First-principles data

Cs2NaCoC6N6 (Fm-3m) by HSE06 -> volume 20.6 Å3/atom
Al2 Ba1 O6 Zr1 (R32), under 12 GPa by SevenNet-l3i5 (machine-learned potential) -> volume 10.4 Å3/atom
Bi2 Pr1 Zn3 (P-3m1), (0001) biaxial strain, ε = +3.6% by PET-OMat-S (machine-learned potential) -> volume 24.9 Å3/atom
Ce2 Cl1 N1 O1 (P3m1), P3m1 ordering, 100% unlike pairs by PBEsol -> volume 18.6 Å3/atom